First-principles data

MVS predicts that a sheet of TaSnS4 in P21/m, monoclinic (N = 2 layers) has a density of states within about 0.2 eV of the Fermi level of 0.214 states/eV per atom. HISS gives the (110) face of Ba2Cd in I4/mmm, tetragonal (d_slab = 17.8 Å) a work function of 2.53 eV. MS1 predicts that Ta5VSi2 in P-4m2, tetragonal has a volume of 15.8 Å³/atom. r2SCAN predicts that Cu8Si3Ge in I4mm has a computed band gap of 0.00 eV. PET-OMat-S (machine-learned potential) gives YNbN2 in P63/mmc a lowest optical phonon at the zone centre (negative if imaginary) of 112.5 cm⁻¹. PBEsol predicts that a substitutional Si impurity at the Sb site (8-fold site) in CaZn2Sb2 in Amm2, orthorhombic (1 in every 12 substituted) has a substitution energy of 0.74 eV. r2SCAN predicts that W substituting for Si in BaSi2 in P6/mmm (1 in 24) has a density of states within about 0.4 eV of the Fermi level of 0.450 states/eV per atom. PBEsol predicts that a neutral Cs monovacancy in Cs2NbOCl5 in I4mm, tetragonal (supercell size: 36 atoms) has a net spin moment of the cell of 0.948 μB and a largest spin moment on one atom of 0.181 μB. r2SCAN predicts that the (100) face of Ag2CuSnTe4 in I-42m, tetragonal (d_slab = 12.2 Å) has a surface energy of 0.46 J/m2. PBEsol gives BaSrCuAsO in Pm, monoclinic a mean electron effective mass of 0.85 m_e. r2SCAN predicts that a substitutional Mn impurity at the Cu site (next to 4 Ag and 8 Al) in AgCu3Al12 in Fmmm, orthorhombic (1 in every 6 substituted) has a density of states within about 0.4 eV of the Fermi level of 0.312 states/eV per atom, a spin polarisation near the Fermi level of -9.62 %, a net spin moment of the cell of 3.497 μB and a largest spin moment on one atom of 3.538 μB. r2SCAN predicts that the (100) surface of ZrWGe in Pnma (14.0 Å film) has a surface energy of 3.00 J/m2.